Computed values

At the r2SCAN+D3(BJ) level, tetragonal MoS12W3 (space group P4) (remark: doubtful: the cell and its end members may not have kept one structure) shows an alloy formation enthalpy from the P4/ncc parent compounds WS3 and MoS3 of -0.099 meV per atom.